Computed values

pristine p(2×2)-reconstructed Si(100) with buckled dimers, surface Si atom (bonded to H and 3 Si; 0.5 Å below the adsorbate-free surface's top heavy atom) beside intact adsorbed SiHMe3, adsorbed at an areal density of 0.85/nm²; HSE06 ΔSCF on r2SCAN+rVV10 geometries (remark: its lab check passed, but had no case like this); Si 2p3/2 core-electron binding energy (CEBE) from the adsorbate-free substrate's vacuum level on a scale anchored to one measured line 105.02 eV; ΔE$_B$(Si 2p3/2) relative to the substrate line 0.73 eV